Computed values

| crystal | case | functional | remark | stable charge state across the GaAs band gap [e] |
|---|---|---|---|---|
| Ga dangling bond (backed by two As and one O) with added OH near the interface of Al2O3 on Ga-terminated GaAs(001) | 0.7 Å into the GaAs from interface 1, its upper cation-terminated (001) face against Al2O3 | HSE | one site in one model; shallow levels aren't counted; a lower structure may be missing; the passivant also bonds to other atoms; its depth differs with its charge | 0.00 |